First-principles data

crystal  space group  method  remark  energy of mixing from Ba2SiO4 and Pb2SiO4 in the Pnma structure [meV/atom]
monoclinic BaPb$_7$Si$_4$O$_{16}$  Pm  GGA-PBEsol  doubtful: the cell and its end members may not have kept one structure  -5.368
monoclinic Ba$_7$PbSi$_4$O$_{16}$  Pm  SCAN+rVV10  doubtful: it includes the strain energy of another functional's geometry  3.329